DFT results

According to PET-OMAD-S (machine-learned potential), the magnesium cadmium sulfide Mg2Cd3S5 (R3m) (-0.75% (0001) biaxial strain) has a mean atomic volume of 23.7 Å3/atom.
At the HSE06+D3(BJ) level, C6H4ClNO2 (P1) (under 2 GPa pressure) shows a calculated electronic band gap of 4.09 eV.